PET-OMat-S+D3(BJ) (machine-learned potential) gives gold on the cadmium site (site 2 of 2) in AcCd2BiO6 (R3) (1 out of 6) a substitution energy of 2.87 eV.

DFT-PBEsol gives titanium on the hafnium site in HfSb2 (I4/mcm) (1 out of 8) a substitution energy of 0.09 eV.

DFT-r2SCAN predicts that hafnium on the tantalum site in TaAu5 (Amm2) (1 out of 6) has a substitution energy of -1.41 eV.

DFT-r2SCAN predicts that iridium on the palladium site in Co3Pd (P4/mmm) (1 out of 8) (remark: doubtful: it includes the strain energy of another functional's geometry) has a substitution energy of 0.18 eV.

r2SCAN+SOC gives zirconium on the yttrium site (next to 3 S, 1 Se and 2 Si) in Y4SiSeS2 (P2/m) (1 out of 16) (remark: doubtful: it includes the strain energy of another functional's geometry) a substitution energy of 1.21 eV.

DFT-r2SCAN predicts that barium on the potassium site in KNaSr2Cl6 (R3) (1 out of 4) has a substitution energy of 1.02 eV.

r2SCAN+SOC gives P substituting for Sb (site 2 of 3) in In6Ga2As5Sb3 (Cm) (1 in 6) (remark: doubtful: it includes the strain energy of another functional's geometry) a substitution energy of -0.03 eV.

mBEEF gives La substituting for Y in Ba2YB2O6Cl (P21/m) (1 in 4) (remark: doubtful: it includes the strain energy of another functional's geometry) a substitution energy of 0.44 eV.

DFT-PBEsol predicts that calcium on the zinc site in 2H-ZnSe (1 out of 24) (remark: doubtful: it includes the strain energy of another functional's geometry) has a substitution energy of -1.62 eV.

PET-OMAD-S (machine-learned potential) predicts that molybdenum on the tantalum site in TaTi3Si2Ge2 (Pmm2) (1 out of 4) has a substitution energy of 0.34 eV.

DFT-r2SCAN gives tin on the silicon site (5-fold site) in Ba2Al4Si3Ge (C222) (1 out of 9) a substitution energy of -0.19 eV.

DFT-HSE06 predicts that Au substituting for Rh (next to 4 Rh, 8 Ti and 2 V) in Ti6VRh5 (C2/m) (1 in 15) has a substitution energy of 2.04 eV.

DFT-PBEsol gives Os substituting for Fe in BaFeAl3 (Pm-3m) (1 in 7) a substitution energy of -0.44 eV.

DFT (LDA) gives In substituting for Sn in VPd9Sn2 (P4/mmm) (1 in 4) (remark: doubtful: it includes the strain energy of another functional's geometry) a substitution energy of -0.02 eV.

PET-OMAD-S+D3(BJ) (machine-learned potential) predicts that lead on the tin site in HfSnPtS6 (P3m1) (1 out of 4) (remark: doubtful: it relaxed to a cell whose proportions differ from the given one's by over 8%) has a substitution energy of 1.46 eV.

PET-MAD-S 1.6 (machine-learned potential) predicts that I substituting for Te (next to 3 K, 1 Sc and 2 Y) in K2YScTe4 (P2/m) (1 in 16) has a substitution energy of 0.02 eV.